Simulation summary

At the DFT-PBEsol level, a neutral Ta vacancy defect (site 1 of 2) in NaSr2Ta3O9 (space group P-3m1, trigonal) (30 atoms/cell) shows a near-Fermi-level density of states (DOS, window half-width ≈ 0.4 eV) of 0.384 states/eV per atom.